Simulation summary

Crystal	Space group	System	Method	Remark	Result
wurtzite AlN	P63mc	B on Al's site next to Ga on Al's site, charge +1, spin 1/2, about C1 symmetry, nucleus: Al with 4 N at 1.86 to 1.88 Å, 1.88 Å from the atom with the most spin, the higher in isotropic coupling's size of 2 such	PBEsol on HSE06 geometries	-	net spin on the atom (in its Voronoi cell) 0.002 electrons
In-Ga-Zn oxide (amorphous, 2:1:1 metal atomic ratio)	-	metal with a share of the trapped electrons at an O vacancy holding one H (charge -1; with two electrons trapped on metals)	HSE06 ΔSCF on r²SCAN geometries	not checked against measurements; a learned potential made the glass; most sites may ionize in a larger cell; some sites aren't minima in HSE06; some sites include a lasting rearrangement of the glass; most sites are probably less stable than at charge +1	scatter (1σ) of the core-level Ga 2p binding-energy shift (over 21 sites where that is Ga) 0.26 eV; scatter (1σ) of the core-level In 3d binding-energy shift (over 33 sites where that is In) 0.22 eV; scatter (1σ) of the core-level Zn 2p binding-energy shift (over 5 sites where that is Zn) 0.29 eV
reaction Ni(Me-amd)2* → Ni(CH3NC(CH3)NCH2)(Me-amd)* + H* on Ni/Si-terminated NiSi(010) (axes b < a < c)	-	Me-amd: N,N'-dimethylacetamidinate	RPBE//rev-vdW-DF2	this method puts whole depositions too far uphill; the surface itself rearranges; may include a sideways shift of the top layer, which this method favours	reaction energy (each species adsorbed separately) -0.15 eV
ZrSiO4	I41/amd	Y on Zr's site, charge +1, spin 1, about C1 symmetry, nucleus: O with 1 Si at 1.60 Å, 1 Zr at 2.17 Å and 1 Y at 2.34 Å, 3.15 Å from the atom with the most spin	HSE06	-	principal ¹⁷O hyperfine value (smallest in size) 4.15 MHz; principal ¹⁷O hyperfine value (middle in size) 4.29 MHz; principal ¹⁷O hyperfine value (largest in size) -13.9 MHz; core-polarization part of the isotropic ¹⁷O hyperfine coupling 4.99 MHz
bilayer of H-MoSeTe (Te-Mo-Se from the bottom) on H-MoSeTe (Se-Mo-Te from the bottom) in AbA BcB stacking	-	stacking listed bottom to top, anions in uppercase	rev-vdW-DF2	not checked against measurements	computed band gap 1.15 eV
Ni at the Σ3 (112)[1-10] symmetric tilt grain boundary in fcc Al	-	interstitial, 2.56 solute atoms per nm²	r²SCAN	the solute changed the boundary's structure	shortest Ni-Al distance 2.35 Å; expansion normal to the boundary, relative to the clean one 0.09 Å
short-circuited metal-ferroelectric-metal capacitor with (001)-oriented Pca21 Hf0.5Zr0.5O2 and RuAl(110) electrodes	-	8 cation planes thick, ordered alloy, CsCl-type RuAl strained to fit the film, abrupt single-domain model, polarization counted from cubic fluorite, with 1/2 O removed and 1/2 F added for each outermost cation at its top interface, polarized toward the top interface	HSE06 band edges on the r²SCAN+rVV10 line-up	this method missed its lab check	electron barrier (interface that the polarization points away from) 2.12 eV; electron barrier (interface that the polarization points toward) 2.68 eV; hole barrier (interface that the polarization points away from) 3.66 eV; hole barrier (interface that the polarization points toward) 3.10 eV
diamond-cubic germanium	-	B on a lattice site next to a F interstitial defect, at the measured lattice, charge 0, Cs symmetry, local vibrational mode: the 3rd highest of 4	RPBE	-	harmonic wavenumber (64-site cell, one k-point) 559 cm-1
niobium nitride	P-6m2	Ga atom occupying a N lattice site, rich limits from the elemental reference phases or the onset of spontaneous vacancy formation, neglecting secondary compound phases	PBEsol on r²SCAN geometries	not checked against measurements	solution energy (Nb-rich, Ga from bulk Ga) 5.02 eV; solution energy (N-rich, Ga from bulk Ga) 7.68 eV
aqueous Sn-O scission with HF as the etching species (Sn(OH)2F-OSn(OH)3 cluster for SnO2)	-	explicit solvation by 3 further H2O, 1 mol dm⁻³ etchant, mechanism in which the metal first coordinates the new ligand	ωB97M-V/SMD//B3LYP-D4	this method missed its lab check; the metal has fewer neighbors than in many solids, so may react far more easily than its film; the metal may hold too few waters; ωB97M-V's barriers on metals are below measured ones; forms with a further bridge, which can be much lower, were left out	Gibbs energy barrier at 25 °C (largest rise from the reactants or any minimum reached first) 54.0 kJ/mol; log10 of the Eyring rate per bond in s⁻¹ (25 °C, 1 mol/L of etchant) 3.3
o-hafnium oxide	Pca21	Sc atom occupying a Hf lattice site next to a Si atom occupying a Hf lattice site, charge 0, spin 1/2, about C1 symmetry, nucleus: O with 3 Hf at 2.01 to 2.22 Å, 2.77 Å from the atom with the most spin	r²SCAN on HSE06 geometries	a lower, rearranged state exists; the electron may be partly the host's own	quadrupole coupling eQVzz/h of ¹⁷O 1.66 MHz; net spin on the atom (in its Voronoi cell) 0.039 electrons
In-Ga-Zn oxide (amorphous, 1:1:2 metal atomic ratio)	-	Zn atom (with a share of the trapped electrons; neighbours O at 2.03 and 2.06 Å; H at 1.72 Å; nearest metal Zn at 2.42 Å; 1.52 Å from the defect) at an O vacancy with one H 2.4 Å away (charge -1; as H on metal; the missing O was bonded to 1 In, 1 Ga and 2 Zn; the metals nearest to the vacant site are Zn at 1.5 Å, Zn at 1.6 Å, In at 2.0 Å, Ga at 3.0 Å and Ga at 3.6 Å)	r²SCAN	not checked against measurements; a learned potential made the glass; it may ionize in a larger cell; metals trap two of the electrons, and in HSE06 such forms are almost never as stable as charge +1; includes a lasting rearrangement of the glass; without the cell's charged background, about 0.2 eV higher per unit of positive charge; with the core hole its sign may differ	initial-state Zn 1s binding-energy shift (relative to its element's mean in the defect-free film) 0.98 eV; initial-state Zn 1s binding-energy shift (relative to the same atom without the defect) 0.91 eV
gaseous Pt(CO)2(NCMe)	-	name: (acetonitrile)dicarbonylplatinum	B2GP-PLYP-D3(BJ)//ωB97X-D3(BJ)	not checked against measurements	vertical ionization energy 9.10 eV; adiabatic ionization energy (the cation is rearranged) 7.41 eV; vertical electron affinity 0.17 eV
shorted Hf0.5Zr0.5O2-based FeCAP (Pca21 phase, (001) orientation) with CoSi2(001) electrodes terminated by silicon	-	8 cation planes thick, ordered alloy, fluorite-type CoSi2 strained to fit the film, abrupt single-domain model, polarization counted from cubic fluorite, with 1 O added for each outermost cation at its top interface, polarized away from the top interface, planes counted from the interface that the polarization points away from	r²SCAN+rVV10	not checked against measurements; the electrode is strained by up to 5.1%	mean cation Bader charge in cation plane 7 2.66 e; mean cation Bader charge in cation plane 8 2.30 e
HCl on the Si-terminated PtSi(011) surface (axes b < a < c) with a precoverage of 10.1 F per nm²	-	supercell area of 1.58 nm²	rev-vdW-DF2	the surface itself rearranges; the layer rearranges into a lower form than its reference; an adsorbed state may be short-lived; the layer has a lower arrangement that the search missed; may include a further rebuilding of the surface	net Bader charge on the adsorbate 0.01 e; work function change on adsorption 0.12 eV; highest harmonic wavenumber of the adsorbate 2841 cm-1
interstitial H near the interface of Al2O3 on cation-terminated In0.5Ga0.5As(001)	-	4.4 Å into the amorphous Al2O3 from interface 1, the upper cation-terminated (001) face of In0.5Ga0.5As against Al2O3, bonded to 1 O at charge +1, bonded to 1 Al at charge -1	HSE06	one site in one model	net spin moment (charge state 0) 1 μB; intrinsic atomic orbital (IAO) charge of the H atom (charge state 0) 0.05 e; largest Hirshfeld spin of one atom, on H (charge state 0) 0.75 μB
F-43m InSb containing 4.5×10²⁰ cm⁻³ of Sn_Sb defects (3.12% of Sb sites)	-	ordered doping with neutral centers, lattice parameters constrained to undoped r2SCAN+rVV10 values, excluding spin-orbit coupling	r²SCAN	not checked against measurements	Fermi level below the valence band edge (undoped host with as many holes in rigid bands) 0.200 eV; density of states at the Fermi level (undoped host with as many holes in rigid bands) 3.6e+21 per eV per cm³
As2Se3 with an amorphous structure	-	reaction As-As + HF → As-F + H-As of one molecule with one As-As bond, at one typical 2.46 Å bond, attacked As bonded to 2 Se and 1 As, leaving As bonded to 2 Se and 1 As at 88° and 105° to the bond	PBE0-D3(BJ) on r²SCAN+rVV10 geometries	barely checked against measurements; a learned potential made the glass; probably about 0.2 eV too low, to judge by coupled cluster on molecules; the highest of 2 saddles	transition-state energy (relative to the free gas and the empty glass) 1.67 eV; activation barrier (from the molecule's lowest state beside the bond) 2.07 eV
surface reaction TaF5_ad → TaF4_ad + F_ad on Al-terminated Al3Ta(110) in the presence of 2.9 coadsorbed I per nm²	-	supercell area of 1.4 nm²	rev-vdW-DF2	this method missed its lab check on clean surfaces' barriers; an adsorbed state may be short-lived	activation barrier from the adsorbed reactant 0.06 eV
thermal ALD of rhodium on Rh(100) with RhCp(CO)2 as the precursor and NH3 as the co-reactant	-	doses: 10 Pa for 2 s then 100 Pa for 10 s, with 5 s purges	a mean-field microkinetic model on rev-vdW-DF2 (worse than guessing on published processes)	this model missed its lab check; the precursor already loosens a ligand as it lands; the model has no sink for the precursor's carbon, so any that stays limits growth; saturation is unsure, as dense layers rebuild the surface; no growth of Rh, with solid C favoured; that may be false, as this functional puts deposition too far uphill	net Rh growth per cycle (100 °C) 0.00 atoms/nm²; net Rh growth per cycle (200 °C) 0.00 atoms/nm²; net Rh growth per cycle (300 °C) 0.00 atoms/nm²; net Rh growth per cycle (400 °C) 0.073 atoms/nm²
a free-standing (111) film of 6 cation layers cut from monoclinic (P21/c) ZrO2	-	bare, doped with 1 Ti for Zr per 49 Å² cell, dopants in the second cation layer	one-shot HSE06 on r²SCAN+rVV10 orbitals and geometries	the same calculation in r2SCAN+rVV10 missed its lab check	segregation energy from the film's middle (negative if favorable) -0.188 eV per Ti
(110) CuCl	-	ligand transfer Cl* + HBr → Br* + HCl, which hands Br to a top Cu atom (originally bonded to 3 Cl), 1.60 nm² supercell	RPBE//r²SCAN+rVV10	not checked against measurements; the whole slab distorted, so it may not be the real surface	adsorption energy before reaction (negative if bound) 0.17 eV; reaction energy (from the separated reactants to the separated products) -0.23 eV; reaction energy (from the separated reactants to the adsorbed products, before desorption) -0.07 eV; desorption energy of the gaseous product -0.15 eV
zb-AlN:Ga,Lu with Ga on 12.5% and Lu on 12.5% of cation sites	-	zero external stress, random alloy modelled by one Al36Ga6Lu6N48 SQS	LDA	the same calculation in HSE06 missed its lab check	computed band gap (counting any defect levels) 3.04 eV
amorphous InGaZnO4 of low density (4.75 g/cm³)	-	O atom (bonded to 1 In and 2 Zn; 3.27 Å from the defect) at an O vacancy with one H 4.3 Å away (charge +1; as H on metal; the missing O was bonded to 2 In and 1 Ga; the metals nearest to the vacant site are Ga at 1.9 Å, In at 2.4 Å, In at 2.9 Å, Zn at 3.3 Å and Zn at 4.0 Å)	r²SCAN	not checked against measurements; a learned potential made the glass; without the cell's charged background, about 0.2 eV higher per unit of positive charge; with the core hole its sign may differ	initial-state O 1s binding-energy shift (relative to its element's mean in the defect-free film) 0.32 eV; initial-state O 1s binding-energy shift (relative to the same atom without the defect) 0.16 eV